DFT results

| formula | symmetry | system | method | r_min(Sr–S), charge state q = 0 [Å] | off-centre displacement of the Sr atom at charge 0 [Å] | r_min(Sr–S), charge state q = -1 [Å] | off-centre displacement of the Sr atom at charge -1 [Å] | r_min(Sr–S), charge state q = -2 [Å] | off-centre displacement of the Sr atom at charge -2 [Å] |
|---|---|---|---|---|---|---|---|---|---|
| molybdenite (MoS2) | P63/mmc, hexagonal | Sr-on-Mo substitution (Sr_Mo) | DFT-HSE06 | 2.63 | 0.33 | 2.67 | 0.02 | 2.65 | 0.02 |